First-principles data

When the (001) facet of BaNiGa2 (Cmcm) (7.1 Å thick film) is calculated with r2SCAN+rVV10, the calculated band-gap energy is 0.00 eV.

When the (110) facet of InAl5 (P4/mmm) (4.2 Å thick film) is calculated with HSE03, the calculated band-gap energy is 0.00 eV.

When YAgSSe (P21) is calculated with N12-SX, the calculated band-gap energy is 1.95 eV.

When Cd3Hg3S4Se2 (P1) is calculated with mTASK, the calculated band-gap energy is 1.08 eV.